DFT results

When a (010) slab of monoclinic Al3GaAs3Sb (space group Cm, #8) (8.1 Å thick film) is calculated with PBE+D3(BJ) (remark: doubtful: it includes the strain energy of another functional's geometry), the specific surface energy is 0.84 J/m^2. We ran DFT-PBEsol on a (010) slab of monoclinic ordered GaAs0.2Sb0.8 (space group Cm, #8) (4.3 Å thick film) and found that its specific surface energy is 0.47 J/m^2. We ran PET-MAD-S 1.6 (machine-learned potential) on a (001) slab of monoclinic RhRu2 (space group C2/c, #15) (4.2 Å thick film) and found that its specific surface energy is 2.58 J/m^2. We ran rSCAN on the (010) surface of Sn2GeSi (space group Cm) (11.0 Å film) (remark: doubtful: it includes the strain energy of another functional's geometry) and found that its specific surface energy is 0.50 J/m^2.